Compound	Space group	System	Functional	Remark	E_f [eV]
Rb2KAs	P63/mmc	H(i)^{0}, 32-site supercell, all Δμ = 0 relative to the elemental phases	LDA	doubtful: it includes the strain energy of another functional's geometry	0.43
Pd2CuAl3	P-3m1	Pd(Cu)^{0}, 36-site supercell, all Δμ = 0 relative to the elemental phases	SevenNet-l3i5 (machine-learned potential)	-	-1.22
Ba3SrAu4	Im-3m	N(i)^{0}, 32-site supercell, all Δμ = 0 relative to the elemental phases	PBEsol	-	0.30
Sr2MgIn7	P-4m2	neutral C interstitial, 30-atom cell, from the pure elements	PBEsol	-	3.25